Relaxed structures from a DFT study of these cases:
- a bilayer of WSSe (Se-W-S from the bottom) on WSSe (S-W-Se from the bottom) in AbA BcB stacking; at -2% biaxial strain, sites lettered from the bottom, anions in capitals
- a bilayer of WSSe (Se-W-S from the bottom) on WSSe (S-W-Se from the bottom) midway between AbA BcB and AbA CaC stacking; at -2% biaxial strain, sites lettered from the bottom, anions in capitals
- a bilayer of WSSe (Se-W-S from the bottom) on WSSe (S-W-Se from the bottom) in AbA AbA stacking; at -2% biaxial strain, sites lettered from the bottom, anions in capitals
- a bilayer of WSSe (Se-W-S from the bottom) on WSSe (S-W-Se from the bottom) sliding from AbA BcB to AbA CaC stacking; at -2% biaxial strain, sites lettered from the bottom, anions in capitals
- a bilayer of WSSe (Se-W-S from the bottom) on WSSe (S-W-Se from the bottom) with its upper layer shifted 1/6 of the cell's long diagonal from AbA AbA stacking; at -2% biaxial strain, sites lettered from the bottom, anions in capitals
- a bilayer of WSSe (Se-W-S from the bottom) on WSSe (S-W-Se from the bottom) with its upper layer shifted 5/12 of the cell's long diagonal from AbA AbA stacking; at -2% biaxial strain, sites lettered from the bottom, anions in capitals

They can include metastable forms, forms that only their symmetry keeps from distorting, and reference structures, such as a clean host or a free molecule. Many lattices were held, and may come from another functional.

A free-standing sheet (2 S, 2 Se and 2 W atoms), relaxed in r2SCAN+rVV10:
6
Lattice="2.747 -1.586 0 2.747 1.586 0 0 0 24" pbc="T T F"
S 0 0 6.784
W 1.831 0 8.339
Se 0 0 10.065
Se 0 0 13.935
W 1.831 0 15.661
S 0 0 17.216

A free-standing sheet (2 S, 2 Se and 2 W atoms), relaxed in r2SCAN+rVV10 with the layers' lateral shift held:
6
Lattice="2.747 -1.586 0 2.747 1.586 0 0 0 24" pbc="T T F"
S 0.002 0 6.893
W 1.832 0 8.448
Se 5.491 0 10.174
Se 0.918 0 13.826
W 2.747 0 15.552
S 0.914 0 17.107

A free-standing sheet (2 S, 2 Se and 2 W atoms), relaxed in r2SCAN+rVV10:
6
Lattice="2.747 -1.586 0 2.747 1.586 0 0 0 24" pbc="T T F"
S 0 0 7.04
W 1.831 0 8.595
Se 0 0 10.321
Se 1.831 0 13.68
W 3.663 0 15.405
S 1.831 0 16.96

A free-standing sheet (2 S, 2 Se and 2 W atoms), relaxed in r2SCAN+rVV10 with the layers' lateral shift held:
6
Lattice="2.747 -1.586 0 2.747 1.586 0 0 0 24" pbc="T T F"
S 5.493 0 7.015
W 1.831 0 8.569
Se 0.001 0 10.295
Se 2.288 0 13.705
W 4.121 0 15.43
S 2.29 0 16.985

A free-standing sheet (2 S, 2 Se and 2 W atoms), relaxed in r2SCAN+rVV10 with the layers' lateral shift held:
6
Lattice="2.747 -1.586 0 2.747 1.586 0 0 0 24" pbc="T T F"
S 0 0 6.992
W 1.831 0 8.547
Se 0 0 10.273
Se 2.747 0 13.727
W 4.578 0 15.453
S 2.747 0 17.008

A free-standing sheet (1 S, 1 Se and 1 W atoms), relaxed in r2SCAN+rVV10:
3
Lattice="2.747 -1.586 0 2.747 1.586 0 0 0 24" pbc="T T F"
S 0 0 10.36
W 1.831 0 11.915
Se 0 0 13.64

A free-standing sheet (1 S, 1 Se and 1 W atoms), relaxed in r2SCAN+rVV10:
3
Lattice="2.7278 -1.586 0 2.7278 1.586 0 0 0 18" pbc="T T F"
S 5.455 0 7.356
W 1.82 0 8.915
Se 5.455 0 10.644

A free-standing sheet (1 S, 1 Se and 1 W atoms), relaxed in r2SCAN+rVV10:
3
Lattice="2.7662 -1.586 0 2.7662 1.586 0 0 0 18" pbc="T T F"
S 0.001 0 7.364
W 1.843 0 8.915
Se 0.001 0 10.636

A free-standing sheet (2 S, 2 Se and 2 W atoms), relaxed in rev-vdW-DF2:
6
Lattice="2.7444 -1.5845 0 2.7444 1.5845 0 0 0 24" pbc="T T F"
S 0 0 6.786
W 1.83 0 8.355
Se 0 0 10.102
Se 0 0 13.898
W 1.83 0 15.645
S 0 0 17.214

A free-standing sheet (2 S, 2 Se and 2 W atoms), relaxed in rev-vdW-DF2 with the layers' lateral shift held:
6
Lattice="2.7444 -1.5845 0 2.7444 1.5845 0 0 0 24" pbc="T T F"
S 0.002 0 6.893
W 1.83 0 8.462
Se 5.486 0 10.209
Se 0.917 0 13.791
W 2.744 0 15.538
S 0.913 0 17.107

A free-standing sheet (2 S, 2 Se and 2 W atoms), relaxed in rev-vdW-DF2:
6
Lattice="2.7444 -1.5845 0 2.7444 1.5845 0 0 0 24" pbc="T T F"
S 0 0 7.052
W 1.83 0 8.621
Se 0 0 10.368
Se 1.83 0 13.632
W 3.659 0 15.379
S 1.83 0 16.948

A free-standing sheet (2 S, 2 Se and 2 W atoms), relaxed in rev-vdW-DF2 with the layers' lateral shift held:
6
Lattice="2.7444 -1.5845 0 2.7444 1.5845 0 0 0 24" pbc="T T F"
S 5.488 0 7.023
W 1.829 0 8.592
Se 0.001 0 10.339
Se 2.286 0 13.661
W 4.117 0 15.408
S 2.288 0 16.977

A free-standing sheet (2 S, 2 Se and 2 W atoms), relaxed in rev-vdW-DF2 with the layers' lateral shift held:
6
Lattice="2.7444 -1.5845 0 2.7444 1.5845 0 0 0 24" pbc="T T F"
S 0 0 7.001
W 1.83 0 8.57
Se 0 0 10.317
Se 2.745 0 13.683
W 4.574 0 15.43
S 2.744 0 16.999

A free-standing sheet (1 S, 1 Se and 1 W atoms), relaxed in rev-vdW-DF2:
3
Lattice="2.7444 -1.5845 0 2.7444 1.5845 0 0 0 24" pbc="T T F"
S 0 0 10.343
W 1.83 0 11.912
Se 0 0 13.657

A free-standing sheet (1 S, 1 Se and 1 W atoms), relaxed in rev-vdW-DF2:
3
Lattice="2.7251 -1.5845 0 2.7251 1.5845 0 0 0 18" pbc="T T F"
S 5.449 0 7.339
W 1.818 0 8.912
Se 5.45 0 10.661

A free-standing sheet (1 S, 1 Se and 1 W atoms), relaxed in rev-vdW-DF2:
3
Lattice="2.7636 -1.5845 0 2.7636 1.5845 0 0 0 18" pbc="T T F"
S 0.001 0 7.348
W 1.841 0 8.912
Se 0.001 0 10.652

A free-standing sheet (2 S, 2 Se and 2 W atoms), relaxed in optB86b-vdW:
6
Lattice="2.7426 -1.5834 0 2.7426 1.5834 0 0 0 24" pbc="T T F"
S 0 0 6.781
W 1.828 0 8.351
Se 0 0 10.098
Se 0 0 13.902
W 1.828 0 15.649
S 0 0 17.219

A free-standing sheet (2 S, 2 Se and 2 W atoms), relaxed in optB86b-vdW with the layers' lateral shift held:
6
Lattice="2.7426 -1.5834 0 2.7426 1.5834 0 0 0 24" pbc="T T F"
S 0.002 0 6.887
W 1.829 0 8.456
Se 5.483 0 10.204
Se 0.917 0 13.796
W 2.742 0 15.544
S 0.912 0 17.113

A free-standing sheet (2 S, 2 Se and 2 W atoms), relaxed in optB86b-vdW:
6
Lattice="2.7426 -1.5834 0 2.7426 1.5834 0 0 0 24" pbc="T T F"
S 0 0 7.044
W 1.828 0 8.613
Se 0 0 10.361
Se 1.828 0 13.64
W 3.657 0 15.387
S 1.828 0 16.956

A free-standing sheet (2 S, 2 Se and 2 W atoms), relaxed in optB86b-vdW with the layers' lateral shift held:
6
Lattice="2.7426 -1.5834 0 2.7426 1.5834 0 0 0 24" pbc="T T F"
S 5.484 0 7.016
W 1.828 0 8.585
Se 0.001 0 10.333
Se 2.285 0 13.667
W 4.114 0 15.414
S 2.286 0 16.984

A free-standing sheet (2 S, 2 Se and 2 W atoms), relaxed in optB86b-vdW with the layers' lateral shift held:
6
Lattice="2.7426 -1.5834 0 2.7426 1.5834 0 0 0 24" pbc="T T F"
S 0 0 6.991
W 1.828 0 8.561
Se 0 0 10.309
Se 2.743 0 13.691
W 4.571 0 15.439
S 2.742 0 17.009

A free-standing sheet (1 S, 1 Se and 1 W atoms), relaxed in optB86b-vdW:
3
Lattice="2.7426 -1.5834 0 2.7426 1.5834 0 0 0 24" pbc="T T F"
S 0 0 10.343
W 1.828 0 11.912
Se 0 0 13.657

A free-standing sheet (1 S, 1 Se and 1 W atoms), relaxed in optB86b-vdW:
3
Lattice="2.7234 -1.5834 0 2.7234 1.5834 0 0 0 18" pbc="T T F"
S 5.446 0 7.338
W 1.817 0 8.912
Se 5.446 0 10.662

A free-standing sheet (1 S, 1 Se and 1 W atoms), relaxed in optB86b-vdW:
3
Lattice="2.7618 -1.5834 0 2.7618 1.5834 0 0 0 18" pbc="T T F"
S 0.001 0 7.347
W 1.84 0 8.912
Se 0.001 0 10.653

A free-standing sheet (2 S, 2 Se and 2 W atoms), relaxed in LDA:
6
Lattice="2.7081 -1.5635 0 2.7081 1.5635 0 0 0 24" pbc="T T F"
S 0 0 6.8
W 1.805 0 8.355
Se 0 0 10.086
Se 0 0 13.914
W 1.805 0 15.645
S 0 0 17.2

A free-standing sheet (2 S, 2 Se and 2 W atoms), relaxed in LDA with the layers' lateral shift held:
6
Lattice="2.7081 -1.5635 0 2.7081 1.5635 0 0 0 24" pbc="T T F"
S 0.002 0 6.929
W 1.806 0 8.484
Se 5.414 0 10.216
Se 0.904 0 13.784
W 2.708 0 15.515
S 0.901 0 17.071

A free-standing sheet (2 S, 2 Se and 2 W atoms), relaxed in LDA:
6
Lattice="2.7081 -1.5635 0 2.7081 1.5635 0 0 0 24" pbc="T T F"
S 0 0 7.125
W 1.805 0 8.68
Se 0 0 10.413
Se 1.805 0 13.587
W 3.611 0 15.319
S 1.805 0 16.875

A free-standing sheet (2 S, 2 Se and 2 W atoms), relaxed in LDA with the layers' lateral shift held:
6
Lattice="2.7081 -1.5635 0 2.7081 1.5635 0 0 0 24" pbc="T T F"
S 5.415 0 7.089
W 1.805 0 8.644
Se 0.001 0 10.377
Se 2.256 0 13.624
W 4.062 0 15.355
S 2.257 0 16.911

A free-standing sheet (2 S, 2 Se and 2 W atoms), relaxed in LDA with the layers' lateral shift held:
6
Lattice="2.7081 -1.5635 0 2.7081 1.5635 0 0 0 24" pbc="T T F"
S 0 0 7.059
W 1.805 0 8.615
Se 0.001 0 10.347
Se 2.709 0 13.653
W 4.513 0 15.385
S 2.708 0 16.941

A free-standing sheet (1 S, 1 Se and 1 W atoms), relaxed in LDA:
3
Lattice="2.7081 -1.5635 0 2.7081 1.5635 0 0 0 24" pbc="T T F"
S 0 0 10.357
W 1.805 0 11.913
Se 0 0 13.643

A free-standing sheet (1 S, 1 Se and 1 W atoms), relaxed in LDA:
3
Lattice="2.6892 -1.5635 0 2.6892 1.5635 0 0 0 18" pbc="T T F"
S 5.377 0 7.353
W 1.795 0 8.913
Se 5.378 0 10.647

A free-standing sheet (1 S, 1 Se and 1 W atoms), relaxed in LDA:
3
Lattice="2.7271 -1.5635 0 2.7271 1.5635 0 0 0 18" pbc="T T F"
S 0.001 0 7.362
W 1.816 0 8.913
Se 0.001 0 10.638

A free-standing sheet (2 S, 2 Se and 2 W atoms), relaxed in r2SCAN+rVV10 with the layers' lateral shift held:
6
Lattice="2.747 -1.586 0 2.747 1.586 0 0 0 24" pbc="T T F"
S 2.747 1.583 6.955
W 1.831 0 8.51
Se 2.747 -1.583 10.236
Se 2.747 0.394 13.764
W 4.578 0.397 15.49
S 2.747 0.399 17.045
